Compound & System & Functional & Remark & Absolute indium-115 quadrupolar coupling C_Q averaged over all indium atoms [MHz] & ¹¹⁵In QCC C_Q (mean magnitude over the 26 atoms with an oxygen coordination number of 5) [MHz] & ¹¹⁵In QCC C_Q (mean magnitude over the 32 atoms with an oxygen coordination number of 6) [MHz] \\
\hline
amorphous In-Zn-O with In:Zn = 5:1 & 60 In atoms, sample 5, generated by quenching, no defect introduced & LAK on r²SCAN geometries & such values missed their lab check, which had only other elements; a learned potential made the glass & 201 & 212 & 186 \\